Simulation summary

Task: estimate the r2SCAN+U result for MoO$_{3}$ in P2$_{1}$2$_{1}$2$_{1}$, No. 19.
Answer: shear modulus 38 GPa and tensile modulus 86 GPa

Task: estimate the r2SCAN meta-GGA result for CdGa$_{3}$La$_{4}$ in Cm, No. 8.
Answer: shear modulus 19 GPa and tensile modulus 50 GPa

Q: What does r2SCAN+rVV10 give for CaY2HfSe6 in Pmn21?
A: The shear modulus is 39 GPa and the tensile modulus is 99 GPa.

Task: estimate the r2SCAN+rVV10 result for Ca$_{2}$Mg$_{2}$O$_{12}$Pb$_{2}$TeW in P1, No. 1.
Answer: shear modulus 73 GPa and tensile modulus 187 GPa

Task: estimate the r2SCAN+rVV10 result for LaCdAsSe in P3m1.
Answer: shear modulus 20 GPa and tensile modulus 54 GPa

Q: What does r2SCAN meta-GGA give for C$_{4}$GeSi$_{3}$ in I$\bar{4}$2m, No. 121?
A: The shear modulus is 192 GPa and the tensile modulus is 445 GPa.

Q: What does r2SCAN+rVV10 give for O$_{5}$Ta$_{2}$ in Imma, No. 74?
A: The shear modulus is 37 GPa and the tensile modulus is 99 GPa.
Measurements on O5Ta2 (amorphous) find a Young's modulus of 140 GPa (film). Measurements on O5Ta2 (phase not stated) find a shear modulus of 58 GPa (effective C44 of textured sputtered film, surface acoustic waves).

Task: estimate the r2SCAN meta-GGA result for N$_{2}$SnTi$_{3}$ in P6$_{3}$/mmc, No. 194.
Answer: shear modulus 101 GPa and tensile modulus 257 GPa